First-principles data

Formula  System  Theory  ⟨r(Sn–NH₃)⟩ [Å]  Number of hydrogen bonds donated to outer-sphere water molecules  nHB accepted from outer-shell waters
[Sn(NH3)4]²⁺ complex in water  seesaw, singlet  B3LYP-D4/C-PCM with 12 explicit outer waters  2.391  6  0.00